{"formula": "hexagonal cobalt", "sg": "P6₃/mmc", "case": "(0001) cleavage through a layer of substitutional Re on Co sites, Re coverage 4.78 atoms nm⁻² or 1 per 4 primitive 1×1 cells, no net cell charge, cleavage through a 1.98 Å interlayer gap", "xc": "RPBE on rescaled PBEsol geometries", "remark": "not checked against measurements", "W_sep(with Re) − W_sep(pure) per Re atom for rigid cleavage [eV]": 0.33, "maximum traction under rigid separation (estimated at the PBEsol peak-traction opening) [GPa]": 30.9, "relative shift of the maximum traction from the pure-crystal value, estimated at the opening of maximum traction in PBEsol [%]": 6.9}
{"formula": "(3 NH₂ + NH₃)/GaN(0001) with one adsorbate atop every surface Ga", "case": "band of the scissor of NH2 bonded to Ga (mixed with the antisymmetric deformation of NH3 bonded to Ga; the 2nd highest in wavenumber of 4 such; 3 modes per cell), A_cell = 1.0 nm²", "xc": "PBEsol", "remark": "the slab has an unscreened polarization field", "intensity-weighted ⟨ν̃_harm⟩ [cm-1]": 1540}
{"formula": "Cl on O's site in amorphous InGaZnO4", "case": "charge +1, as a chloride ion, with Cl bonded to Ga at 2.24 Å, Zn at 2.35 Å", "xc": "r2SCAN", "remark": "a learned potential made the glass", "highest harmonic vibrational frequency of the defect atoms (host fixed) [cm-1]": 296, "net charge on that Cl (Bader partitioning) [e]": -0.60}
{"formula": "Pca2₁ HfO₂ with 12.5% Al on cation sites and compensating vacancies on 3.12% of O sites, dopants filling adjacent cation planes perpendicular to the b axis in turn", "case": "σ = 0, Hf₂₈Al₄O₆₂ cell, lowest unconstrained +P → −P path found for 32 f.u.", "xc": "PBEsol", "remark": "not checked against measurements", "ferroelectric switching energy barrier [meV per formula unit]": 22.0}
{"formula": "4H-silicon carbide", "case": "carbon-site chlorine (Cl_C), 4H polytype, charge +2, spin 1/2, on the hexagonal site of C, about Cs symmetry, nucleus: Si with 4 C at 1.87 to 1.90 Å, 3.15 Å from the atom with the most spin, mean of 2 alike", "xc": "HSE06", "remark": "the isotropic part lacks core polarization", "Fermi-contact hyperfine coupling a for silicon-29 [MHz]": -20.5, "axial spin-dipolar term b of the ²⁹Si A-tensor (A∥ = a_iso + 2b) [MHz]": -1.40}
{"formula": "monoclinic HZO", "sg": "Pc", "case": "hafnium-site platinum (Pt_Hf), total spin moment of 0 μB in the 0 charge state and 1 μB in the -1 charge state", "xc": "HISS + one-dimensional multiphonon theory with HSE06 coupling", "remark": "from an extrapolated curve; such values missed their lab check badly, and real capture can be far faster", "direct non-radiative multiphonon capture cross-section for electrons at room temperature, defect initially in charge state 0 [cm²]": 2.7e-17}
{"formula": "amorphous In-Ga-Zn-O (In:Ga:Zn = 10:1:1)", "case": "O atom (bonded to 2 In and 1 Zn; 3.42 Å from the defect) at an O vacancy (charge 0; the missing O was bonded to 3 In; nearest metals In at 1.4 Å, In at 2.1 Å, In at 2.2 Å, In at 3.2 Å and In at 3.6 Å)", "xc": "r2SCAN", "remark": "not checked against measurements; a learned potential made the glass; with the core hole its sign may differ", "ΔE_B(O 1s, initial state) with respect to the pristine-film O average [eV]": -0.63, "O 1s binding energy shift in the initial-state approximation, relative to the same atom without the defect [eV]": -0.13}
{"formula": "two-atom system of uncharged Ca and Mn in free space", "case": "pair energy minus the sum of the isolated-atom energies, lowest state found", "xc": "scalar-relativistic Hartree-Fock", "remark": "not checked against measurements", "interatomic potential at 0.5 Å [eV]": 969.9, "interatomic potential at 0.6 Å [eV]": 542.1, "interatomic potential at 0.7 Å [eV]": 298.4, "interatomic potential at 0.8 Å [eV]": 177.6, "interatomic potential at 0.9 Å [eV]": 114.1, "interatomic potential at 1 Å [eV]": 75.66}
{"formula": "N₂ on Mo(321)", "xc": "optB88-vdW//rev-vdW-DF2", "remark": "the same calculation in rev-vdW-DF2 missed its lab check on binding energies", "harmonic free energy of adsorption at 10 Pa and 200 °C [eV]": -0.59, "harmonic free energy of adsorption at 10 Pa and 300 °C [eV]": -0.34, "harmonic free energy of adsorption at 10 Pa and 400 °C [eV]": -0.08}
{"formula": "Si(111), with one H on each top Si atom", "case": "etch step (*Si)SiI3 + H(g) → *Si• + SiHI3(g) (H• breaking the last Si-Si back bond), 1.15 nm² cell", "xc": "r2SCAN+rVV10", "remark": "not checked against measurements", "adsorption energy of the reactant in the initial state, negative when bound [eV]": -0.09, "overall reaction energy, separated reactants to separated products [eV]": -0.89, "energy change from the separated reactants to the products as adsorbed, desorption not included [eV]": -1.30, "energy change on desorption of the gaseous product [eV]": 0.41}
{"formula": "Cl in place of O in the W(001)/Hf₀.₅Zr₀.₅O₂ (orthorhombic)/W(001) heterostructure", "case": "site coordinated to 2 Hf and 1 W, 2.3 Å from the electrode's surface plane at interface 1, 7.5×10¹³ cm⁻²", "xc": "r2SCAN", "remark": "one site in one model; includes a wider rearrangement of the stack; only its sign was checked against measurements", "change in the barrier to electrons at the gate electrode (positive when the effective work function goes up) [eV]": 0.18}
{"formula": "surface reaction N₂* → 2 N* over the Al-terminated (100) plane of RuAl", "xc": "harmonic transition-state theory on RPBE//rev-vdW-DF2", "remark": "the reactant is unbound in this method, so this means little", "lg(k_fwd/s⁻¹) at 200 °C": 1.9, "lg(k_fwd/s⁻¹) at 300 °C": 3.9, "lg(k_fwd/s⁻¹) at 400 °C": 5.3}